DFT results

| compound | system | theory | remark | threshold recoil energy [eV] | threshold recoil energy / frozen-atom removal energy |
|---|---|---|---|---|---|
| hydrogen-terminated silicon (111) surface with one H on each topmost atom | recoil ejection of H from the surface, kick 50° from the outward normal at a random open azimuth to the outermost H, which has 1 H-Si bond to the surface, 1.15 nm² cell at 0 K | r2SCAN molecular dynamics | this method missed its lab check on differences between elements' cohesive energies; a weaker kick sends it skimming sideways, and might free it in the end | 4.68 | 1.34 |